Simulation summary

•N=Si2 center near the Si3N4 interface with polar GaN surfaces, 1.8 Å into the amorphous Si3N4 from interface 2, the N face, (000-1), of GaN against Si3N4, total charge +1, reaction: among the atoms of N-H + H on an anion, a step that breaks N-H, N-Si and N-H and forms N-H, N-Si and N-H by HSE06 hybrid DFT (remark: one path at one site in one model; not checked against measurements) => initial state energy (E_IS) with respect to the isolated neutral DB, gaseous H2 and a hole at the GaN valence band edge -4.84 eV, relative energy of the final state (zero = isolated neutral dangling bond + H2 gas + hole at E_V of GaN) -5.77 eV